Crystal, Case, Theory, Remark, Result
polar Pca2_1 HfO₂(111) slab between the (0001) faces of two ruthenium electrodes shorted together, "6 cation planes thick, hcp Ru strained to fit the film, abrupt single-domain model, polarization counted from cubic fluorite, with 1/2 F added for each outermost cation at its top interface, polarized toward the top interface, at the interface that the polarization points toward", r2SCAN+rVV10, not checked against measurements, areal density of contacts from the film's Hf to the electrode's Ru 24.5 per nm²; shortest length of contacts from the film's Hf to the electrode's Ru 3.21 Å; mean length of contacts from the film's Hf to the electrode's Ru 3.58 Å
shorted metal-ferroelectric-metal structure of Pca2_1 Hf₀.₅Zr₀.₅O₂(001) with O-terminated RuO₂(100) as top and bottom electrodes, "8 cation planes thick, ordered alloy, rutile RuO2 strained to fit the film, abrupt single-domain model, polarization counted from cubic fluorite, with 1/2 O removed and 1/2 F added for each outermost cation at its top interface, polarized toward the top interface, at the interface that the polarization points toward", r2SCAN+rVV10, not checked against measurements; an electrode reconstructed; the film reconstructed here, areal density of contacts from the film's Hf to the electrode's Ru 5.0 per nm²; shortest length of contacts from the film's Hf to the electrode's Ru 2.66 Å; mean length of contacts from the film's Hf to the electrode's Ru 3.10 Å; areal density of contacts from the film's Zr to the electrode's Ru 7.6 per nm²; shortest length of contacts from the film's Zr to the electrode's Ru 2.79 Å; mean length of contacts from the film's Zr to the electrode's Ru 3.26 Å